1. fluorinated (-111) surface of monoclinic HfO2 with 18.3 F atoms per nm², surface O atom (bonded to 3 Hf, and to O of the adsorbate; 3.1 Å below the adsorbate-free surface's top heavy atom) beside adsorbed atomic O, coverage = 0.76/nm2: r²SCAN on r²SCAN+rVV10 geometries (remark: the surface is metastable, as it has a lower form; a bond of the surface opens; less sure, as electrons probably drifted into a level that the hole pulls down) QTAIM charge of O in the presence of the core hole, including the hole's charge -0.45 e